At the GGA-PBE level, the point defect V_{N}⁰ (site 1 of 3) in Ta₂Nb₂CN₃ (space group P3m1, no. 156) (32-atom host supercell) shows an average outward relaxation of the first-neighbor shell around the defect of -0.005 Å and a maximum displacement of a host atom from its unrelaxed position of 0.046 Å.
At the GGA-PBE level, the (010) surface of Pb2SnS3 (space group P21/m) (8.4 Å film) shows a surface formation energy of 0.19 J/m2.
According to GGA-PBE, a (110) slab of GeSi₃ (space group Cmcm, no. 63) (slab thickness 6.3 Å, H-passivated) has an ionization energy of 4.81 eV.
At the LDA level, a (0001) slab of Na3As-type Na₃P (t_film = 17.5 Å) shows an EA of 1.83 eV.
At the GGA-PBEsol level, MnIrB₄ (space group Pmm2, no. 25) (remark: doubtful: it includes the strain energy of another functional's geometry) shows a ΔHf of -0.30 eV/atom.
At the PBE+D3(BJ) level, Bi₂InSbS₂Te₄ (space group Pm, no. 6) shows a mean spacing of neighbouring layers of 9.672 Å.
According to GGA-PBEsol, an atomically thin sheet of WS₂ has an EA of 3.92 eV.
At the GGA-PBE level, the point defect Mg_{Zn}⁰ in Mg₃ZnO₄ (space group R3̄m, no. 166) (32 atoms per supercell, pure elements as reference) (remark: doubtful: it includes the strain energy of another functional's geometry) shows a formation energy of -2.88 eV.